First-principles data

We ran r2SCAN meta-GGA on Mg4ZnIn4 [I4/mmm] and found that its hyperbolic window width is 0.00 eV and its ⟨ε_2^inter⟩ (800–2500 nm) is 78.

When C₁₀H₁₆N₁₀S₂Zn [No. 15] is calculated with r2SCAN+rVV10, the avg. Bader vol. (Zn) is 10.9 Å3, the avg. Bader vol. (C) is 9.3 Å3, the avg. Bader vol. (N) is 14.7 Å3, the avg. Bader vol. (H) is 5.8 Å3 and the avg. Bader vol. (S) is 34.2 Å3.